Calculated properties

Q: What does HSE12 give for double perovskite CaHe2ZrF6?
A: The computed band gap is 9.99 eV.

Q: What does mBEEF give for a neutral rhodium-site vacancy in SrRhIrGe2 (I-4m2, #119) (25-atom cell, from the pure elements) (remark: doubtful: it includes the strain energy of another functional's geometry)?
A: The E_form is 1.86 eV.

Q: What does PBEsol give for a (100)-oriented slab of Mn2Hg5 (about 10 Å thick, with Au for the outermost Hg)?
A: The net spin moment is 1.11 Bohr magnetons per atom.

Q: What does PET-MAD-S 1.6+D3(BJ) (machine-learned potential) give for a sheet of SbAt3 (R-3) (1 layer)?
A: The cleaving energy is 0.25 J/m2.

Task: estimate the PBEsol result for aluminum at the gallium position in MnRuCoGa (F-43m, #216) (1 in 8).
Answer: N(E) within ~0.4 eV of EF 0.746 states/eV per atom, spin polarization ratio near the Fermi energy 75.86 %, total spin moment per cell 24.51 μ_B and largest local magnetic moment (spin contribution) 2.692 μ_B

Task: estimate the PET-OMAD-S (machine-learned potential) result for TiAg3Zn12 (P4/mmm, #123).
Answer: bulk modulus 100 GPa

Task: estimate the TM result for a neutral hafnium-site vacancy (site 1 of 2) in Hf4NbC5 (C2/m, #12) (30-atom cell, from the pure elements) (remark: doubtful: it includes the strain energy of another functional's geometry).
Answer: E_form 9.90 eV

Q: What does r2SCAN+SOC give for BaCaSb (P4/nmm, #129)?
A: The computed band gap is 0.00 eV.

Task: estimate the HSE06 result for CaAg6Al6 (C2/m, #12).
Answer: N(E) within ~0.4 eV of EF 0.241 states/eV per atom

Task: estimate the SevenNet-l3i5 (machine-learned potential) result for W3RuIr2 (P4/mmm, #123).
Answer: volume per atom 15.1 Å3/atom

Q: What does rMS-RPBEl give for silicon at the aluminum position in Ti2AgAl3 (R-3m, #166) (1 in 12)?
A: The N(E) within ~0.4 eV of EF is 0.612 states/eV per atom, the spin polarization ratio near the Fermi energy is -25.37 % and the largest local magnetic moment (spin contribution) is 0.632 μ_B.

Task: estimate the r2SCAN+rVV10 result for the (1 1 0) surface plane of Mn2Fe3Pt2Ni3 (P4mm, #99) (7.3 Å film) (remark: not the ground state).
Answer: net spin moment 2.07 Bohr magnetons per atom

Task: estimate the LDA result for Ni2CuAgInSn (Amm2, #38) (remark: doubtful: it includes the strain energy of another functional's geometry).
Answer: formation energy referenced to the Amm2 phases of Ni2CuAgIn2 and Ni2CuAgSn2 -21.40 meV/atom

Q: What does r2SCAN give for neutral nitrogen at an interstitial site in Ba2S (P4/nmm, #129) (24-atom cell, Ba-rich)?
A: The E_form is -1.70 eV.

Q: What does HSE06 give for a neutral Te vacancy in a sheet of Ni2TeSe3 (36-atom cell)?
A: The N(E) within ~0.4 eV of EF is 0.204 states/eV per atom.

Q: What does SevenNet-0 (machine-learned potential) give for Cs2Hg2Br2I3Cl (Pm, #6) (remark: doubtful: it relaxed to a cell whose proportions differ from the given one's by over 8%)?
A: The volume per atom is 50.0 Å3/atom.

Task: estimate the r2SCAN result for Bi substituting for Si in Li4Pt3Si (R32) (1 in 4).
Answer: N(E) within ~0.4 eV of EF 0.257 states/eV per atom

Q: What does EAM (force field) give for Fe2Pd6Cu (Fmmm, #69)?
A: The volume per atom is 13.8 Å3/atom.

Q: What does PBEsol give for a neutral zinc-site vacancy (site 1 of 8) in ordered ZnS0.125Se0.875 (P3m1, #156) (48-atom cell) (remark: doubtful: the moment doesn't fit the electron count, so bands are partly filled on this k-mesh)?
A: The total spin moment per cell is 0.695 μ_B and the largest local magnetic moment (spin contribution) is 0.080 μ_B.

Q: What does LDA give for a neutral Zr-on-Pd antisite in Zr2PdS4 (I41/amd) (28-atom cell) (remark: doubtful)?
A: The total spin moment per cell is 0.006 μ_B.

Task: estimate the HSE03 result for the (110) surface of MgMo4Ir5 (P4/mmm) (3.9 Å film).
Answer: N(E) within ~0.2 eV of EF 0.766 states/eV per atom

Task: estimate the r2SCAN result for chlorine at the tellurium position in Sc2AsTe (R-3m, #166) (1 in 7).
Answer: substitutional energy -0.20 eV

Q: What does r2SCAN+SOC give for sodium at the strontium position in BaSr2Pd (Cmcm, #63) (1 in 12) (remark: doubtful: it includes the strain energy of another functional's geometry)?
A: The substitutional energy is 0.29 eV.

Task: estimate the r2SCAN+SOC result for Li2OsCl6 (R-3, #148).
Answer: net spin moment 0.20 Bohr magnetons per atom

Q: What does LDA give for the (1 1 0) surface plane of Sc5As4Se (I4/m, #87) (6.0 Å film)?
A: The work function φ is 4.04 eV.

Task: estimate the r2SCAN result for silver at the indium position in Pt7In (Fm-3m, #225) (1 in 4) (remark: doubtful).
Answer: substitutional energy 1.33 eV

Q: What does MACE-MPA-0 (machine-learned potential) give for niobium at the molybdenum position in W3MoS3Se5 (Pm, #6) (1 in 4) (remark: doubtful: it includes the strain energy of another functional's geometry)?
A: The substitutional energy is -0.47 eV.

Q: What does WC give for Cs2Ga2P2O (C2/m, #12)?
A: The formation enthalpy is -0.96 eV/atom.

Q: What does LDA give for phosphorus at the tellurium position in stannite Cu2CdSnTe4 (1 in 16)?
A: The computed HOMO-LUMO gap is 0.000 eV.

Task: estimate the HSE12s result for the (10-10) surface plane of ZrRuAl (P-62m, #189) (14.7 Å film).
Answer: computed band gap 0.00 eV

Task: estimate the r2SCAN result for Mg6Zn2S3O2SeTe2 (Pmm2, #25).
Answer: mean shortest distance from Mg to any other atom 2.113 Å

Task: estimate the PBEsol result for the (0 1 0) surface plane of Ag2CdSiSeTe3 (Cm, #8) (17.5 Å film).
Answer: specific surface energy 0.38 J/m2